Calculated properties

Within r2SCAN+rVV10, C7H8N2 (I-4, no. 82) is found to have a per-atom electron population of the occupied C(2p) states of 2.8, a DOS-weighted average of E − E_VBM over occupied C 2p states of -4.37 eV, a per-atom electron population of the occupied H(1s) states of 0.6, a DOS-weighted average of E − E_VBM over occupied H 1s states of -5.84 eV, a per-atom electron population of the occupied N(2p) states of 4.1 and a DOS-weighted average of E − E_VBM over occupied N 2p states of -3.73 eV.
Within r2SCAN+rVV10, AgBSe2 (P-1, no. 2) is found to have a per-atom electron population of the occupied Ag(4d) states of 9.8, a DOS-weighted average of E − E_VBM over occupied Ag 4d states of -3.93 eV, a per-atom electron population of the occupied B(2p) states of 2.3, a per-atom electron population of the occupied Se(4p) states of 4.3 and a DOS-weighted average of E − E_VBM over occupied Se 4p states of -3.11 eV.
PuHI2 (R3m, no. 160) was studied in r2SCAN+rVV10, where its per-atom electron population of the occupied Pu(6d) states equals 2.2, its per-atom electron population of the occupied Pu(5f) states equals 5.3, its DOS-weighted average of E − E_VBM over occupied Pu 5f states equals -0.77 eV, its per-atom electron population of the occupied H(1s) states equals 1.1, its DOS-weighted average of E − E_VBM over occupied H 1s states equals -3.24 eV and its per-atom electron population of the occupied I(5p) states equals 5.1.
CaCu2AgAs2 (P-3m1, no. 164) was studied in r2SCAN, where its per-atom electron population of the occupied As(4p) states equals 4.4 and its As 4p-band center vs. EF (occupied states) equals -2.93 eV.
Ca2HfTaAs4 (P2/m, no. 10) was studied in r2SCAN, where its per-atom electron population of the occupied Hf(5d) states equals 2.9, its per-atom electron population of the occupied Ta(5d) states equals 3.8, its Ta 5d-band center vs. EF (occupied states) equals -3.23 eV, its per-atom electron population of the occupied As(4s) states equals 1.6, its As 4s-band center vs. EF (occupied states) equals -11.21 eV and its per-atom electron population of the occupied As(4p) states equals 4.2.
Within r2SCAN, Y2Pt3Ge (R-3m, no. 166) is found to have a per-atom electron population of the occupied Y(4d) states of 2.1, an Y 4d-band center vs. EF (occupied states) of -3.04 eV, a per-atom electron population of the occupied Pt(5d) states of 8.9, a Pt 5d-band center vs. EF (occupied states) of -3.96 eV, a per-atom electron population of the occupied Ge(4s) states of 1.4 and a Ge 4s-band center vs. EF (occupied states) of -9.53 eV.
Within r2SCAN+rVV10, PrAuSb2 (P4/nmm, no. 129) is found to have a per-atom electron population of the occupied Pr(5d) states of 2.4, a Pr 5d-band center vs. EF (occupied states) of -2.65 eV, a per-atom electron population of the occupied Au(5d) states of 9.7, an Au 5d-band center vs. EF (occupied states) of -4.78 eV, a per-atom electron population of the occupied Sb(5s) states of 1.6 and a Sb 5s-band center vs. EF (occupied states) of -9.44 eV.
CsTaB2O6 (Pmn2_1, no. 31) was studied in r2SCAN, where its per-atom electron population of the occupied Cs(5p) states equals 6.0, its DOS-weighted average of E − E_VBM over occupied Cs 5p states equals -6.13 eV, its per-atom electron population of the occupied Ta(5d) states equals 2.4, its DOS-weighted average of E − E_VBM over occupied Ta 5d states equals -3.66 eV, its per-atom electron population of the occupied B(2p) states equals 1.1 and its DOS-weighted average of E − E_VBM over occupied B 2p states equals -4.66 eV.
Within r2SCAN, Y2Pt5B (Cm, no. 8) is found to have a per-atom electron population of the occupied Y(4d) states of 1.9, an Y 4d-band center vs. EF (occupied states) of -3.72 eV, a per-atom electron population of the occupied Pt(5d) states of 8.9, a Pt 5d-band center vs. EF (occupied states) of -3.87 eV, a per-atom electron population of the occupied B(2p) states of 2.6 and a B 2p-band center vs. EF (occupied states) of -5.22 eV.
Within r2SCAN, Ca5PtAg4 (P4/mmm, no. 123) is found to have a per-atom electron population of the occupied Pt(5d) states of 9.5, a Pt 5d-band center vs. EF (occupied states) of -2.85 eV, a per-atom electron population of the occupied Ag(4d) states of 9.9 and an Ag 4d-band center vs. EF (occupied states) of -5.09 eV.
Within r2SCAN+rVV10, Rb2TeSe2 (Imm2, no. 44) is found to have a per-atom electron population of the occupied Se(4p) states of 4.9 and a DOS-weighted average of E − E_VBM over occupied Se 4p states of -2.07 eV.
YScCmSbO7 (Imma, no. 74) was studied in r2SCAN, where its per-atom electron population of the occupied O(2p) states equals 5.0 and its DOS-weighted average of E − E_VBM over occupied O 2p states equals -3.10 eV.